Task: estimate the r2SCAN+D3(BJ) result for monoclinic niobium tungsten sulfide NbW3S8 (Pm).
Answer: volume 18.5 Å³ per atom

Q: What does PBE+D3(BJ) give for a 2D sheet of monoclinic titanium tin sulfide Ti2Sn3S10 (C2/m) (number of layers: 1)?
A: The cleavage energy is 0.37 J/m².

Q: What does WC give for the (11-20) surface of BeSiP2 (R3m) (10.8 Å film)?
A: The electron affinity is 5.14 eV.

Task: estimate the GGA-PBE result for a 2D sheet of Pb3SiC2.
Answer: density of states within about 0.4 eV of the Fermi level 0.309 states/eV per atom